| Formula | System | Theory | Remark | Ionisation energy from the bulk band edge (polarisation's positive face) [eV] | E_vac − E_VBM(bulk) at the negative polar surface [eV] |
|---|---|---|---|---|---|
| a free-standing (101) film of 8 cation layers cut from polar orthorhombic (Pca21) Hf0.5Zr0.5O2 | polar axis c, Hf and Zr in alternate planes, with 1 × (O replaced by 2 Cl) on each face per 37 Å² cell | r2SCAN+rVV10 | the same calculation in HSE06 missed its lab check; it may have no barrier to the lower form; only metastable; the k-mesh can miss a band edge | 7.73 | 9.53 |